DFT results

| Formula | Space group | Case | Functional | Remark | Result | measured |
|---|---|---|---|---|---|---|
| copper monoxide | P42/mmc, No. 131 | V_O[0] defect, 32-atom supercell, Cu-rich conditions | PBE | - | formation energy 0.72 eV | - |
| Fe3Ni2 | Fmmm | (010) surface, 3.8 Å film | PBE | - | work function 4.69 eV | - |
| TiNb2CN2 | P-3m1, No. 164 | Pb_Ti defect, substitution level 1/4 | PBE | - | density of states within about 0.4 eV of the Fermi level 0.406 states/eV per atom | - |
| Pt2SSe3 | P-3m1 | - | PBE | - | density of states within about 0.4 eV of the Fermi level 0.236 states/eV per atom | - |
| hexagonal cesium cadmium tribromide | - | Ag_Cd defect, substitution level 1/6 | PBEsol | doubtful | net spin moment of the cell 0.999 μB | - |
| Pt6Ag5Au | I4/mmm, No. 139 | - | PET-OMat-S (machine-learned potential) | - | formation energy -0.02 eV per atom | - |
| (10-10) TiMoN2 surface | P-3m1, No. 164 | thickness t = 12.3 Å | PBE | - | calculated band gap 0.00 eV | - |
| Heusler FeCo2Ge | Fm-3m | (110) surface, 4.0 Å film | PBEsol | - | net magnetic moment 1.27 μB per atom | - |
| InGa2As2Bi | P3m1, No. 156 | - | PBE | - | volume 28.8 Å³ per atom | - |
| 2H-silver gallate | - | N_O defect, 6.25% N doping | PBE | doubtful: the moment doesn't fit the electron count, so bands are partly filled on this k-mesh | net spin moment of the cell 0.876 μB; largest spin moment on one atom 0.135 μB | - |
| Al3InSb4 | P-43m, No. 215 | O_i[0] defect, 32-atom cell, μ_i = μ_i(pure element) | MACE-MPA-0 (machine-learned potential) | doubtful | formation energy -1.99 eV | - |
| YAgTe2 | P-421m | (100) surface, 13.8 Å film | PBE | - | electron affinity 4.44 eV | - |
| W | Im-3m | (111) surface, 10.0 Å film | r2SCAN+rVV10 | - | density of states within about 0.2 eV of the Fermi level 0.583 states/eV per atom | - |
| NbTa2VSe8 | P-1, No. 2 | - | PET-OMat-S (machine-learned potential) | not the ground state | bulk modulus 55 GPa | - |
| YNbO4 | P2/c | (001) surface, 10.5 Å film | WC | - | electron affinity 3.74 eV | - |
| dreyerite (bismuth vanadium tetraoxide) | - | (110) surface plane, thickness t = 7.8 Å | PBE | - | electron affinity 5.28 eV | - |
| PtPdSi | I-4m2 | (100) surface, 10.1 Å film | PBEsol | - | mean distance to the nearest neighbour 2.414 Å; distance between the film's outermost nuclei 8.080 Å; shortest distance between two atoms 2.385 Å | - |
| (010) ditantalum pentoxide surface | Pmmn, No. 59 | thickness t = 13.0 Å | PBE | doubtful: the cell's symmetry or starting geometry may have kept it from a lower structure | electron affinity 4.60 eV | Ta2O5 (phase not stated): electron affinity = 3.3 eV |
| (100) CoCu2 surface | I4/mmm, No. 139 | thickness t = 4.9 Å | PET-OMat-S (machine-learned potential) | - | surface energy 1.86 J/m² | - |
| Ba4HfZrPb2O12 | I4/mmm, No. 139 | - | SCAN | doubtful: it includes the strain energy of another functional's geometry | energy of mixing from Ba2ZrPbO6 and Ba2HfPbO6 in the P4/mmm structure -0.436 meV/atom | - |
| (100) boron thiophosphate surface | I-4, No. 82 | thickness t = 13.2 Å | LDA | doubtful: it includes the strain energy of another functional's geometry | surface energy 0.79 J/m² | - |
| LaSbTe | P4/nmm, No. 129 | - | MS2 | doubtful | density of states within about 0.2 eV of the Fermi level 0.143 states/eV per atom | - |
| PTaC2 | - | Mg_P defect (4-fold site) in a sheet, substitution level 1/8 | PBE | doubtful | work function 5.58 eV | - |
| Hf3GeSe6S2 | - | 2D slab | HSE06 | - | work function 6.38 eV | - |
| Ca2Au2Pb | P4/mbm | As substituting for Pb, 1 in 6 | PBEsol | - | substitution energy -0.15 eV | - |
| GaBSb2 | P3m1 | (11-20) surface, 7.9 Å film | PBEsol | - | surface energy 0.45 J/m² | - |
| elemental phosphorus | - | Sb_P defect in a sheet, with 3.12% antimony and +0.8% equibiaxial strain in the sheet plane | r2SCAN | doubtful | ionization potential 5.15 eV | - |
| (11-20) AlBN2 surface | R3m, No. 160 | thickness t = 8.6 Å | HSE06@PBE | - | electron affinity 2.16 eV | - |
| NaCl-type yttrium(III) phosphide | - | Zr_Y defect, 6.25% Zr doping | r2SCAN | - | density of states within about 0.4 eV of the Fermi level 0.107 states/eV per atom | - |
| Hg3AsSe3SI | P63mc | sheet, 3 layers | LDA | doubtful | electron affinity 4.36 eV | - |
| (110) KFe2S3 surface | Cmcm, No. 63 | thickness t = 13.3 Å | r2SCAN | doubtful | surface energy 0.18 J/m² | - |
| cubic Laves phase LaIr2 | - | - | WC | doubtful: the average over energy may be far from the value at the Fermi level itself, and can even change the other way | density of states within about 0.4 eV of the Fermi level 0.716 states/eV per atom | - |